First-principles data

crystal	symmetry	system	theory	remark	result
monoclinic CaBiO2Cl(001) slab	P21/m	14.9 Å film	GW (G₀W₀@PBE)	doubtful	calculated band gap 5.17 eV
tetragonal Ir2InGa(110) slab	P4/mmm	8.4 Å film	hybrid DFT (HSE06)	-	calculated band gap 0.00 eV
TiAu4Zn3	Cmmm	-	DFT (PBEsol)	-	density of states within about 0.4 eV of the Fermi level 0.500 states/eV per atom
tetragonal TaRh2Zn	I4/mmm	-	PET-MAD-S 1.6 (machine-learned potential)	-	elastic constant C44 135.1 GPa; Poisson's ratio (Hill average) 0.278; longitudinal speed of sound in a polycrystal 5.610 km/s; transverse speed of sound in a polycrystal 3.111 km/s; elastic Debye temperature 421.3 K
cubic Mo6IrCu	Pm-3	Pt on the Cu site, 1 in 4	GAM	-	substitution energy -0.92 eV
In5Ga2P7	R3m	Ge substituting for Ga (site 2 of 2), 1 in 6	hybrid DFT (HSE06)	-	calculated widest gap near the Fermi level 0.458 eV; calculated gap between filled and empty levels 0.000 eV
CaMgF4	-	(001) film, about 8 Å thick (on the ordered crystal's own axes)	DFT (PBEsol)	-	lattice constant a 6.428 Å; lattice constant b 6.428 Å; mean distance to the nearest neighbour 2.020 Å; height between the outermost atoms 6.950 Å
YZnGa3	-	(100) film, about 8 Å thick, with Sn for the outermost Ga	DFT (LDA)	-	work function 4.12 eV